Within r2SCAN, Pd5SnGe (P4/mmm) is found to have a computed band-gap energy of 0.00 eV. Li2FeV(P2O7)2 (P1) was studied in HSE06, where its computed band-gap energy equals 2.62 eV. Within r2SCAN, YbPdSn2 (Cmcm) is found to have a computed band-gap energy of 0.00 eV. Within HSE06, V₂MgO₄ (P1) is found to have a computed band-gap energy of 2.63 eV. Within HSE06, Ba₅PBr₅ (C2/m) is found to have a computed band-gap energy of 0.00 eV. SnMg₂YN (P4/mmm) was studied in HSE06, where its computed band-gap energy equals 0.00 eV. Ba3Fe3N5 (P-1) was studied in r2SCAN, where its computed band-gap energy equals 0.00 eV. Within HSE06, AgCeBaTe₂Se (Cmcm) is found to have a computed band-gap energy of 1.69 eV. Cd(BrO3)2·2H2O (P212121) was studied in HSE06, where its computed band-gap energy equals 5.90 eV. K₅RbAs₂ (P3m1) was studied in HSE06, where its computed band-gap energy equals 0.67 eV. SnPd₆La₂ (P3̄m1) was studied in r2SCAN, where its computed band-gap energy equals 0.00 eV. Within HSE06, Zn₂YLiGe₂ (P3̄m1) is found to have a computed band-gap energy of 0.00 eV. orthorhombic Ba2SiO4 (Pnma) was studied in HSE06, where its computed band-gap energy equals 6.42 eV. Cs2TaNiSe4 (C2/c) was studied in HSE06, where its computed band-gap energy equals 2.44 eV. Within r2SCAN, In₂Au₂RhMg₅ (P4/mbm) is found to have a computed band-gap energy of 0.00 eV. C16H10O10Zn2 (P-1) was studied in HSE06, where its computed band-gap energy equals 3.52 eV. Within r2SCAN, Ir₃AgO₉ (P2₁/m) is found to have a computed band-gap energy of 0.00 eV. Bi₂RhY (P4/nmm) was studied in HSE06, where its computed band-gap energy equals 0.00 eV. Within HSE06, SnMn₄S₈ (R3̄m) is found to have a computed band-gap energy of 0.00 eV. Within HSE06, TiTl₂Cl₂F₄ (C2/m) is found to have a computed band-gap energy of 3.77 eV. Au₂CuFrS₂ (C2/m) was studied in HSE06, where its computed band-gap energy equals 2.09 eV. Ta₂NiBa₃O₉ (P3̄m1) was studied in HSE06, where its computed band-gap energy equals 4.94 eV. Within r2SCAN, Au₂Pd₄Y (I4/mmm) is found to have a computed band-gap energy of 0.00 eV. Within HSE06, Sn₂AgRhLi₄ (P4̄m2) is found to have a computed band-gap energy of 0.00 eV.